Calculated properties

With LAK on r²SCAN geometries, we obtain for an In atom (neighbours O at 2.05, 2.13, 2.14, 2.15 and 2.27 Å; nearest metal Ga at 2.99 Å; 3.97 Å from the defect) at an O vacancy holding one H (charge 0; as H on metal; the missing O was bonded to 2 In and 1 Zn; nearest metals In at 1.8 Å, In at 2.0 Å, In at 2.6 Å, Ga at 3.2 Å and Ga at 3.3 Å) in amorphous InGaZnO4 (cooled at 270 K/ps) (remark: a learned potential made the glass; this form is never the stable one in HSE06) a net s spin on the atom (in its PAW sphere) of 0.015 electrons, a net p spin on the atom (in its PAW sphere) of 0.025 electrons and a net d spin on the atom (in its PAW sphere) of 0.012 electrons.